First-principles data

With r²SCAN, we obtain for Sc3ZnO (Pm-3m) a temperature coefficient of resistance (TCR) at 300 K of 0.41 % per K, a 77 K resistivity of 2.2 uOhm cm, a 8 nm wire resistivity at 300 K along the best of three axes of 39 uOhm cm, a current-weighted electron mean free path at 300 K of 9.3 nm, a Drude relaxation time at 300 K of 23 fs and an electron thermal conductivity ke at 300 K (WF law) of 31 W/m-K.
Calculations on BiSc3Te2 (I4/mmm) with r²SCAN yield a temperature coefficient of resistance (TCR) at 300 K of 0.35 % per K, a 77 K resistivity of 9.1 uOhm cm, a 8 nm wire resistivity at 300 K along the best of three axes of 48 uOhm cm, a current-weighted electron mean free path at 300 K of 3.3 nm, a Drude relaxation time at 300 K of 5.5 fs and an electron thermal conductivity ke at 300 K (WF law) of 16 W/m-K.
With r²SCAN, we obtain for Y4Co3Ga16 (P4/mmm) a temperature coefficient of resistance (TCR) at 300 K of 0.36 % per K, a 77 K resistivity of 4.0 uOhm cm, a 8 nm wire resistivity at 300 K along the best of three axes of 55 uOhm cm, a current-weighted electron mean free path at 300 K of 16 nm, a Drude relaxation time at 300 K of 25 fs and an electron thermal conductivity ke at 300 K (WF law) of 28 W/m-K.
With r²SCAN, we obtain for In2Te (P-3m1) a temperature coefficient of resistance (TCR) at 300 K of 0.34 % per K, a 77 K resistivity of 7.4 uOhm cm, a 8 nm wire resistivity at 300 K along the best of three axes of 52 uOhm cm, a current-weighted electron mean free path at 300 K of 7.9 nm, a Drude relaxation time at 300 K of 7.5 fs and an electron thermal conductivity ke at 300 K (WF law) of 22 W/m-K.